Task: estimate the HSE03+SOC result for Ta2Ba2O7 [C2/m].
Answer: calculated minimum vertical band gap 5.825 eV